[DFT (r2SCAN)] Mg₅La₆Ag (Cmmm), neutral vacant La site (Va_La) (14-fold site), supercell size: 36 atoms: average outward movement of the atoms coordinating the defect site = -0.034 Å, greatest distance moved by any host atom = 1.008 Å
[DFT (r2SCAN)] SrMgAu₅ (I4̄m2), Pb incorporated on the Mg sublattice (Pb_Mg), 1/4 substitution: density of states within about 0.4 eV of the Fermi energy = 0.310 states/eV per atom
[SevenNet-0 (machine-learned potential)] La₄Ti₃O₁₂ (R3̄), Bi incorporated on the Ti sublattice (Bi_Ti) (site 2 of 2), 1/6 substitution: ΔE_sub = 7.46 eV
[DFT (r2SCAN)] V2W (I4/mmm), Cr substituting for V, 1 in 18: ΔE_sub = 0.26 eV
[TPSS] germanium disulphide (P4₂/nmc): median optical transition energy E_med = 5.970 eV
[rVV10] Sc₂CuSe (Cmcm) (remark: doubtful: it includes the strain energy of another functional's geometry): formation energy = -0.90 eV/atom
[hybrid DFT (HSE06)] BaIrAs2 (Cmcm), (100) surface, 11.5 Å film: calculated bandgap energy = 0.00 eV
[PET-OMat-S (machine-learned potential)] Pt₈Al(100) slab (I4/mmm), film thickness 4.1 Å: surface energy per unit area = 2.01 J/m^2
[hybrid DFT (HSE06)] Au4InSn2 (Pbam), (010) surface, 5.2 Å film: E_vac − EF = 4.18 eV
[OFR2] TiSnSe₂Te₂ (P2/m): density of states within about 0.4 eV of the Fermi energy = 0.433 states/eV per atom
[vdW-DF-cx] Mg₃Ga₂GeO₈ (Cm), neutral vacant Ga site (Va_Ga) (site 1 of 2), supercell size: 28 atoms: total spin moment per cell = 2.998 μ_B, largest local magnetic moment (spin contribution) = 0.548 μ_B
[r²SCAN+rVV10] LuNiAl₂(001) slab (Cmcm), film thickness 10.2 Å: E_vac − EF = 4.11 eV
[rVV10] CsRbPdS2 (Imm2): harmonic average of the effective mass of holes over crystal directions = 1.250 m₀
[HSE12s] HfSeTe, neutral vacant Hf site (Va_Hf) (next to 4 Se and 2 Te) in a sheet, supercell size: 27 atoms: calculated largest gap near EF = 1.184 eV, calculated electronic gap between occupied and empty levels = 1.184 eV
[DFT (r2SCAN)] Y₆Si₂AsTe₃ (P1̄), neutral vacant Y site (Va_Y) (next to 3 Si and 3 Te), supercell size: 36 atoms: average outward movement of the atoms coordinating the defect site = 0.019 Å, greatest distance moved by any host atom = 0.057 Å
[SevenNet-l3i5 (machine-learned potential)] Al₂SbBi (I4̄2d): formation energy = -0.04 eV/atom
[LDA (VWN)] Y2O2BrI (P4mm) (remark: doubtful): harmonic average of the effective mass of holes over crystal directions = 0.703 m₀
[r²SCAN+rVV10] ScNiAlO4 (Imma), neutral Sc vacancy, 28-atom cell, from the pure elements (remark: not the ground state; doubtful: it includes the strain energy of another functional's geometry): ΔEf = 12.70 eV
[HISS] ordered Zr₀.₅Ti₀.₅I₂, neutral Ti antisite on the Zr site (Ti_Zr) in a sheet, supercell size: 36 atoms (remark: doubtful): calculated electronic gap between occupied and empty levels = 0.434 eV
[MACE-MPA-0 (machine-learned potential)] Ca₄AgCuN₂(110) slab (Amm2), film thickness 7.1 Å: surface energy per unit area = 0.96 J/m^2
[DFT (r2SCAN)] Pd₂B (Pnnm), W incorporated on the Pd sublattice (W_Pd), 1/16 substitution: ΔE_sub = 2.25 eV
[optB86b-vdW] Co₂AuSe₄ (I4₁/amd): density of states within about 0.4 eV of the Fermi energy = 0.454 states/eV per atom
[r²SCAN+rVV10] RhPdZnGa (P4mm), (110) surface, 8.6 Å film: surface energy per unit area = 1.68 J/m^2
[hybrid DFT (HSE06)] ordered Sc₂Te₀.₅Se₂.₅ (C2): mean bond length at the Te site for 4-fold coordination = 2.867 Å, mean bond length at the Se site for 4-fold coordination = 2.720 Å